{"compound": "tungsten phosphide", "space_group": "P6_3/mmc", "system": "atoms initially in the NiAs-type arrangement", "method": "DFT-LDA", "remark": "doubtful: it includes the strain energy of another functional's geometry", "relative total energy (Pnma phase taken as zero) [meV per atom]": 35.01}